Crystal  Symmetry  System  Method  Remark  Result
orthorhombic Hf-Pd-Au compound HfPd3Au2  Cmmm, No. 65  -  r2SCAN meta-GGA  -  formation energy -0.60 eV per atom
FrRuCl6  R-3  -  DFT-LDA  not the ground state  largest spin moment on one atom 1.733 μB
tetragonal Al2CO  P-4m2, No. 115  -  TASK  -  electron effective mass 0.30 electron masses
MgBe4CdTe6  P3  -  r2SCAN meta-GGA  -  hole mass (harmonic mean over directions) 0.393 m_e; highest zone-centre vibration of the computed cell 464.7 cm⁻¹; energy of mixing from Be5CdTe6 and Mg5CdTe6 in the P31m structure 42.36 meV/atom
cubic potassium strontium rhodium hydride (KSrRhH6)  F-43m, No. 216  -  HLE16  -  mean electronic relative permittivity 3.199; long-wavelength refractive index (mean over directions) 1.788; birefringence (extraordinary less ordinary index) 0.000
tetragonal lanthanum yttrium aluminum carbide (La5YAl2C2)  I4/mmm, No. 139  -  SCAN+rVV10  -  density of states within about 0.4 eV of the Fermi level 0.631 states/eV per atom
trigonal nickel selenide (NiSe2)  P-3m1, No. 164  -  HISS+SOC  -  calculated band gap 0.00 eV
Ga4C3  R-3m  -0.8% biaxial strain in the (0001) plane  HSE06 hybrid DFT  without LO-TO splitting  highest zone-center phonon 699 cm⁻¹
trigonal ordered Mg0.75Hg0.25O  P3m1, No. 156  -  PET-OMAD-S (machine-learned potential)  -  lowest optical phonon at the zone centre (negative if imaginary) 23.24 cm⁻¹; mean lattice thermal conductivity at 300 K 8.314 W/(m K); lattice thermal conductivity across the c axis at 300 K 11.93 W/(m K); lattice thermal conductivity along the c axis at 300 K 1.084 W/(m K); mean lattice thermal conductivity at 300 K with a single isotope of each element 8.590 W/(m K)
cubic Co-Hf-V compound Co4HfV3  Im-3m, No. 229  -  HSE06 hybrid DFT  -  energy of mixing from CoV and CoHf in the Pm-3m structure 43.59 meV/atom; Poisson's ratio (Hill average) 0.242; longitudinal speed of sound in a polycrystal 5.768 km/s; transverse speed of sound in a polycrystal 3.366 km/s; elastic Debye temperature 467.6 K
tetragonal nickel iron selenide (NiFeSe2)  P-4m2, No. 115  -  r2SCAN+rVV10  not the ground state; doubtful  lowest optical phonon at the zone centre (negative if imaginary) 105.2 cm⁻¹
orthorhombic Ti-In compound Ti2In  Cmcm, No. 63  -  r2SCAN meta-GGA  -  lattice constant a 3.134 Å; lattice constant b 14.55 Å; lattice constant c 4.839 Å; density 6.338 g/cm³; mean distance to the nearest neighbour 2.814 Å; shortest distance from In to its first shell of neighbours 2.875 Å
tetragonal Ba-Pt-Sn compound BaPt2Sn2  I4/mmm, No. 139  -  HSE06 hybrid DFT  -  density of states within about 0.2 eV of the Fermi level 0.449 states/eV per atom
rhombohedral La-Rh-Pt compound La2Rh3Pt  R-3m, No. 166  -  DFT (PBEsol)  -  elastic constant C33 259.2 GPa; elastic constant C44 50.29 GPa; Drude plasma energy (mean over directions) 3.523 eV; Drude plasma energy (in the basal plane) 3.518 eV; Drude plasma energy (along c) 3.533 eV; resistivity times mean free path, ρλ (mean over directions) 15.42 10⁻¹⁶ Ω m²
Ir5Co  P4/mmm  -  optB86b-vdW  -  magnetic moment 0.00 μB per atom
CdMg4S2Se3  R3m  -  r2SCAN meta-GGA  -  static dielectric constant 7.0
orthorhombic hafnium titanium silicide (HfTi2Si6)  C222, No. 21  -  HSEsol  -  volume 14.4 Å³ per atom
tetragonal Ti-Au-Ni-Al compound Ti2AuNi3Al2  P-4m2, No. 115  -  MACE-MPA-0 (machine-learned potential)  -  lowest optical phonon at the zone centre (negative if imaginary) 43.40 cm⁻¹
monoclinic GeC2O4  C2/c, No. 15  -  r2SCAN+rVV10  doubtful  electron effective mass 3.83 electron masses
tetragonal LiPN2  I-42d, No. 122  -  DFT (PBEsol)  -  bulk modulus 140 GPa
Ti6N  P-31m  -  SCAN  -  formation energy -0.63 eV per atom
monoclinic Cu2GaAlTe2Se2  C2, No. 5  -  HSE06 hybrid DFT  -  calculated band gap 1.54 eV
RbCdInBr6  P312  -  PBEsol0+SOC  -  calculated band gap 4.33 eV
monoclinic cesium potassium bismuth oxide (CsKBi2O4)  C2, No. 5  -  r2SCAN meta-GGA  -  mean distance from the Bi site to its 4 nearest neighbours 2.203 Å